Simulation summary

Task: estimate the rev-vdW-DF2 result for an adlayer of HfCp on Si-terminated HfSi(210) (axes b < c < a) (in-plane cell area 1.07 nm²) (remark: not checked against measurements).
Answer: E_f per adsorbate at 0.9 nm⁻² (average, referenced to Hf(s), CH4(g) and H2(g)) 4.38 eV, E_f per adsorbate at 2.8 nm⁻² (average, referenced to Hf(s), CH4(g) and H2(g)) 4.24 eV, E_f per adsorbate at 3.7 nm⁻² (average, referenced to Hf(s), CH4(g) and H2(g)) 4.23 eV and E_f per adsorbate at 4.7 nm⁻² (average, referenced to Hf(s), CH4(g) and H2(g)) 4.59 eV

Task: estimate the harmonic transition-state theory on r²SCAN+rVV10//rev-vdW-DF2 result for SiHCl2(ads) → SiCl2(ads) + H(ads) on CoSi2(110) with mixed Co/Si termination (remark: the same calculation in rev-vdW-DF2 missed its lab check on barriers).
Answer: log10 of the forward rate constant in s⁻¹ at 200 °C 13.0, log10 of the forward rate constant in s⁻¹ at 300 °C 13.1, log10 of the forward rate constant in s⁻¹ at 400 °C 13.1 and base-10 logarithm of the per-site reverse rate constant in s⁻¹ at 300 °C and unit coverages 12.3

Q: What does B2GP-PLYP-D3(BJ)//ωB97X-D3(BJ) give for gaseous Zr(SH)2 (name: bis(sulfanyl)zirconium) (remark: the singlet is spin-contaminated, so the true gap may differ much; a ground state's spin is unsure)?
A: The singlet–triplet electronic energy gap (E_S − E_T) is 0.09 eV.

Task: estimate the r²SCAN with a full core hole result for an O atom (neighbours In at 2.08 Å (which has 5 O), In at 2.12 Å (5 O), In at 2.33 Å (6 O), In at 2.34 Å (6 O)) in low-density amorphous InGaZnO4 (5.53 g/cm³) (defect-free quenched configuration #1, spectral broadening 1 eV, measured ZnO peak used as the energy calibration standard) (remark: such values missed their lab check; a learned potential made the glass).
Answer: rising-edge energy at 0.25 Mb in the O K-edge absorption spectrum 531.42 eV, E_centroid (O K-edge XAS, 528–548 eV) 538.44 eV, O K-edge XAS peak position (1st of 2 peaks) 533.0 eV and O K-edge photoabsorption peak location (no. 2 of 2) 538.2 eV

Task: estimate the r²SCAN+rVV10 result for an M-phase (P21/c) HfO2 (110) film with 8 layers of metal ions and vacuum on both sides (adsorbate-free (1 × 2) surface unit cell) (remark: the same calculation in HSE06 missed its lab check; the k-mesh can miss a band edge).
Answer: ionisation energy from the bulk band edge (mean of both faces) 6.19 eV

Q: What does r2SCAN give for an O atom (bonded to 2 In and 2 Zn; 3.16 Å from the defect) at an O vacancy (charge 0; the missing O was bonded to 2 In, 1 Ga and 1 Zn; nearest metals Zn at 1.8 Å, In at 1.8 Å, Ga at 2.3 Å, In at 2.6 Å and Zn at 3.3 Å) in amorphous In-Ga-Zn oxide (In:Ga:Zn = 1:3:6) (remark: not checked against measurements; a learned potential made the glass; it may ionize in a larger cell; with the core hole its sign may differ)?
A: The initial-state O 1s core-level binding energy shift relative to the O average in the defect-free film is 0.33 eV and the initial-state contribution to the O 1s binding energy shift, referenced to the same atom with no defect present is 0.03 eV.

Task: estimate the ωB97M-V//r²SCAN+rVV10 result for an atomic Cl adsorbate on a bare monoclinic ZrO2(-111) slab (θ = 0.75 nm⁻²) (remark: not checked against measurements).
Answer: adsorption energy (negative if bound) -1.48 eV and adsorption energy per half Cl2 molecule consumed, free Cl2 as reference -0.22 eV

Q: What does PBE0-D3(BJ)//ωB97X-D3(BJ) give for the gas-phase dissociative ionization e⁻ + Hf(NMe2)2(NEtMe) → Hf(NMe2)(NEtMe) + NMe2⁺ + 2 e⁻ (remark: not checked against measurements; a ground state's spin is unsure; the ion is taken intact, though it has a lower isomer)?
A: The thermodynamic threshold energy at 0 K is 12.55 eV.